{"compound": "CaLu2O4", "space_group": "Fd-3m", "system": "holes", "method": "r2SCAN+SOC", "remark": "The holes are so heavy that they may hop rather than move in bands, which the calculation assumes", "max. power factor/τ (T = 300 K) [×10¹⁰ W/(m K² s)]": 10, "max. power factor/τ (T = 600 K) [×10¹⁰ W/(m K² s)]": 15, "max. power factor/τ (T = 900 K) [×10¹⁰ W/(m K² s)]": 16}